{"formula": "low-density non-crystalline InGaZnO4 (mass density 4.75 g/cm³)", "case": "O atom (bonded to 3 In and 1 Zn; to 2 In and 1 Zn without the defect; 3.85 Å from the defect) at interstitial H (charge -1; as a hydroxyl; nearest metals Zn at 2.4 Å, In at 2.6 Å, In at 2.6 Å, In at 2.9 Å and Zn at 3.2 Å)", "xc": "r²SCAN", "remark": "such values missed their lab check; a learned potential made the glass; it may ionize in a larger cell; metals trap two of the electrons, and in HSE06 such forms are almost never as stable as charge +1", "¹⁷O C_Q [MHz]": -2.61, "electric field gradient asymmetry parameter": 0.65}